DFT results

formula  symmetry  theory  calculated smallest direct gap [eV]
monoclinic GeHf2N4  P21/m, no. 11  GLLB-SC  3.086